{"compound": "lead gallium chloride (Pb2GaCl7)", "space_group": "P21/m", "method": "r²SCAN+rVV10", "mass per unit volume [g/cm³]": 4.27, "ΔE vs. competing phases [meV per atom]": 13, "cohesive energy (E_coh) [eV per atom]": 3.27}